We ran HSE06 ΔSCF on r2SCAN+rVV10 geometries on a surface Hf atom (bonded to 6 O, and to Cl of the adsorbate; 1.2 Å below the adsorbate-free surface's top heavy atom; one of 2 alike) beside reacted BCl3 (split into BCl2 (on Hf and O) and Cl (on Hf)) on clean m-HfO$_{2}$(001) (coverage = 0.95/nm2) (remark: its lab check passed, but had no case like this; the surface is metastable, as it has a lower form; other products may be lower; less sure for a transition metal in a compound) and found that its ΔE$_{B}$(Hf 4f7/2) relative to the substrate line is 0.09 eV.